DFT results

With optB86b-vdW on r2SCAN geometries, we obtain for Sb migration by the vacancy mechanism in TiC in Fm-3m (on Ti's site, paired with a vacancy of Ti) (remark: the same calculation in r2SCAN missed its lab check; a lower path may be missing) an activation energy of diffusion at a fixed vacancy concentration of 3.41 eV.

Calculations on vacancy-assisted diffusion of substitutional gold on titanium sites in Ti₂CN in I4₁/amd, no. 141 (an ordered alloy) with PBEsol on r2SCAN geometries (remark: the same calculation in r2SCAN missed its lab check) yield an activation energy of diffusion at a fixed vacancy concentration of 2.29 eV.

With optB86b-vdW on r2SCAN geometries, we obtain for palladium diffusing by the vacancy mechanism in Ru₂Al₃ in I4/mmm, no. 139 (starting from Pd on Al's site and a vacancy of Al, whose lowest pair has Pd moved to Ru's site) (remark: the same calculation in r2SCAN missed its lab check; an upper bound) an activation energy of diffusion at a fixed vacancy concentration of 0.76 eV.

Calculations on scandium diffusing by the vacancy mechanism in titanium diboride in P6/mmm, no. 191 (on Ti's site, paired with a vacancy of Ti) with DFT (r2SCAN) (remark: this method missed its lab check; may not be converged with the cell's size) yield an activation energy of diffusion at a fixed vacancy concentration of 6.16 eV.

Calculations on zinc diffusing by the vacancy mechanism in iridium monosilicide in Pnma, no. 62 (on Si's site, paired with a vacancy of Si, axes b < a < c) with PBEsol on r2SCAN geometries (remark: the same calculation in r2SCAN missed its lab check) yield an activation energy of diffusion at a fixed vacancy concentration of 0.84 eV.

With RPBE on r2SCAN geometries, we obtain for sodium diffusing by the vacancy mechanism in molybdenum monophosphide in P6̄m2, no. 187 (on Mo's site, paired with a vacancy of Mo) (remark: the same calculation in r2SCAN missed its lab check; a structure wasn't relaxed in its final electronic state) an activation energy of diffusion at a fixed vacancy concentration of 3.50 eV.

With optB86b-vdW on r2SCAN geometries, we obtain for yttrium diffusing by the vacancy mechanism in hafnium diboride in P6/mmm, no. 191 (on Hf's site, paired with a vacancy of Hf) (remark: the same calculation in r2SCAN missed its lab check; may not be converged with the cell's size) an activation energy of diffusion at a fixed vacancy concentration of 6.58 eV.

Calculations on osmium diffusing by the vacancy mechanism in ruthenium monosilicide in Pm3̄m, no. 221 (starting from Os on Si's site and a vacancy of Si, whose lowest pair has Os moved to Ru's site) with DFT (r2SCAN) (remark: this method missed its lab check; may not be converged with the cell's size) yield an activation energy of diffusion at a fixed vacancy concentration of 1.58 eV.

Calculations on palladium diffusing by the vacancy mechanism in molybdenum monocarbide in P6̄m2, no. 187 (on Mo's site, paired with a vacancy of Mo) with optB86b-vdW on r2SCAN geometries (remark: the same calculation in r2SCAN missed its lab check) yield an activation energy of diffusion at a fixed vacancy concentration of 2.57 eV.

With DFT (r2SCAN), we obtain for platinum diffusing by the vacancy mechanism in ScAl in Pm3̄m, no. 221 (on Al's site, paired with a vacancy of Al) (remark: this method missed its lab check; the whole cell distorts, so it may depend on the cell's size; an upper bound) an activation energy of diffusion at a fixed vacancy concentration of 2.46 eV.

With PBEsol on r2SCAN geometries, we obtain for germanium diffusing by the vacancy mechanism in zirconium(IV) carbide in Fm3̄m, no. 225 (on Zr's site, paired with a vacancy of Zr) (remark: the same calculation in r2SCAN missed its lab check; a lower path may be missing) an activation energy of diffusion at a fixed vacancy concentration of 1.88 eV.

Calculations on zinc diffusing by the vacancy mechanism in niobium disilicide in P6₂22, no. 180 (on Si's site, paired with a vacancy of Si) with RPBE on r2SCAN geometries (remark: the same calculation in r2SCAN missed its lab check) yield an activation energy of diffusion at a fixed vacancy concentration of 0.76 eV.

With RPBE on r2SCAN geometries, we obtain for Pt migration by the vacancy mechanism in ZrSi2 in Cmcm (on Zr's site, paired with a vacancy of Zr, axes c < a < b) (remark: the same calculation in r2SCAN missed its lab check) an activation energy of diffusion at a fixed vacancy concentration of 3.20 eV.

With RPBE on r2SCAN geometries, we obtain for antimony diffusing by the vacancy mechanism in titanium(III) nitride in Fm3̄m, no. 225 (on Ti's site, paired with a vacancy of Ti) (remark: the same calculation in r2SCAN missed its lab check) an activation energy of diffusion at a fixed vacancy concentration of 3.04 eV.

With PBEsol on r2SCAN geometries, we obtain for gallium diffusing by the vacancy mechanism in tantalum diboride in P6/mmm, no. 191 (on Ta's site, paired with a vacancy of Ta) (remark: the same calculation in r2SCAN missed its lab check) an activation energy of diffusion at a fixed vacancy concentration of 4.58 eV.

Calculations on vacancy-assisted diffusion of substitutional iron on nitrogen sites in TiTaN₂ in I4₁/amd, no. 141 (an ordered alloy) with DFT (r2SCAN) (remark: this method missed its lab check) yield an activation energy of diffusion at a fixed vacancy concentration of 2.30 eV.